First-principles data

According to PBEsol, P segregant at the Σ11 (113)[1-10] STGB in fcc Rh (one impurity atom per 0.84 nm²) (remark: the same calculation in r2SCAN missed its lab check) has a segregation energy from a substitutional site in bulk Rh (negative if bound) (most stable site) of -0.61 eV.